DFT results

MgCdHgS3 (space group P3m1, no. 156) by HSE06 hybrid DFT => calculated largest energy gap near the Fermi level 1.667 eV, calculated electronic gap between occupied and empty levels 1.667 eV
Zr5AgIn4 (space group P4/mmm), (110) surface, 8.8 Å film by vdW-DF3-opt1 => electron work function 4.03 eV